Simulation summary

According to HSEsol, auricupride (Cu3Au) has an E_form of -0.1 eV/atom. As measured, it has a formation enthalpy of -26.8 kJ/mol (L12).